DFT results

Formula; Space group; Case; measured; Method; Remark; Result
GeN2; Pa-3; on the lattice of SiN2; -; DD-r²SCANH; -; calculated E_gap 5.99 eV
Co2LiP2; I4/mmm; -; -; HSE; -; calculated E_gap 0.00 eV
Si5C3; I-42m; -; -; GGA-PBEsol; doubtful: the gap is so narrow that the bands may be crossed or inverted; calculated E_gap 0.05 eV
1T-NbSe2; P-3m1; +1.8% shear strain between [11-20] and [0001]; unstrained NbSe2 (trigonal prismatic polymorph): band gap 0 eV (a metal, no gap); rVV10; -; calculated E_gap 0.00 eV
PbHgCs2Se4; I-4; -; -; PET-OMAD-S (machine-learned potential); -; "arithmetic mean of the Voigt and Reuss shear moduli 3.82 GPa; E_VRH 10.65 GPa; stiffness matrix element C11 38.03 GPa; stiffness matrix element C12 20.50 GPa; stiffness matrix element C13 10.50 GPa; stiffness matrix element C33 15.47 GPa"
Al2Cu4Y; I4/mmm; -; -; r²SCAN+SOC; -; DOS within ~0.2 eV of EF 0.364 states/eV per atom
W2TiMoSe8; P3m1; -; -; rVV10; without LO-TO splitting; highest-frequency Γ mode without LO–TO splitting 321 cm⁻¹
Mg2SiTe4; I-42m; -; -; r²SCAN; without LO-TO splitting; highest-frequency Γ mode without LO–TO splitting 365 cm⁻¹